DFT results

compound; space group; case; functional; remark; result
ordered In₀.₂₅Al₀.₇₅As; P-43m, no. 215; yttrium-on-indium substitution, chemically ordered alloy, growth conditions giving the lowest formation energy, Δμ(Y) = -2.86 eV, Δμ(In) = 0 eV with respect to elemental Y and In; r2SCAN with HSE06 band edges; not checked against measurements; "formation energy with Fermi level at valence band top (charge 0) 2.03 eV; formation energy with Fermi level in mid gap 2.03 eV"
Si(100)-(2×1) with every dimer capped by one OH and one H, the OH groups aligned on one side of the row; -; "surface O atom (bonded to Si, and to Hf of the adsorbate; 0.2 Å above the adsorbate-free surface's top heavy atom) beside reacted Hf(NEt2)4 (turned into C16H41HfN4 (with H from the slab, on O)), adsorption density 0.42 nm⁻²"; r2SCAN on r2SCAN+rVV10 geometries; "the surface is metastable, as it has a lower form; other products may be lower"; "Bader charge of O (ground state) -1.52 e; Bader charge of O (with the core hole, counting its charge) -0.90 e"